Calculated properties

Q: What does DFT-LDA give for the (11-20) facet of indium aluminum oxide (InAlO3) (space group R3c) (thickness t = 10.2 Å)?
A: The mean distance to the nearest neighbour is 1.900 Å, the distance between the film's outermost nuclei is 9.453 Å and the shortest distance between two atoms is 1.800 Å.

Task: estimate the DFT (PBE) result for a (010)-oriented intermetallic TaMo surface (space group Cmmm) (thickness t = 7.0 Å).
Answer: mean distance to the nearest neighbour 2.752 Å, distance between the film's outermost nuclei 4.685 Å and shortest distance between two atoms 2.738 Å

Q: What does DFT (PBEsol) give for the (100) facet of indium scandium oxide (InScO3) (space group C2/m) (thickness t = 5.7 Å)?
A: The mean distance to the nearest neighbour is 2.046 Å, the distance between the film's outermost nuclei is 4.175 Å and the shortest distance between two atoms is 1.973 Å.

Task: estimate the DFT (PBEsol) result for a (001)-oriented diiron arsenide surface (space group P4/nmm) (thickness t = 17.3 Å).
Answer: mean distance to the nearest neighbour 2.374 Å, distance between the film's outermost nuclei 14.90 Å and shortest distance between two atoms 2.328 Å

Task: estimate the DFT (PBE) result for a (100)-oriented intermetallic GaSn surface (space group I-4m2) (thickness t = 13.9 Å).
Answer: mean distance to the nearest neighbour 2.879 Å, distance between the film's outermost nuclei 11.40 Å and shortest distance between two atoms 2.838 Å

Task: estimate the DFT (PBEsol) result for a (11-20) slab of calcium disilicide (around 8 angstroms thick, outermost calcium swapped out for strontium).
Answer: mean distance to the nearest neighbour 2.615 Å, height between the outermost atoms 6.465 Å and distance from a replaced site to the nearest atom of the rest of the film 3.232 Å

Q: What does PBE+D3(BJ) give for a 2D form of Nb1 S1 Se1 (space group R3m) (layer number N = 1)?
A: The mean distance to the nearest neighbour is 2.512 Å, the height between the outermost atoms is 3.243 Å and the lattice constant a is 3.374 Å.

Task: estimate the DFT (PBE) result for a (11-20)-oriented Sb2 Si1 Zn1 surface (space group P3m1) (thickness t = 8.6 Å).
Answer: mean distance to the nearest neighbour 2.577 Å, distance between the film's outermost nuclei 7.486 Å and shortest distance between two atoms 2.490 Å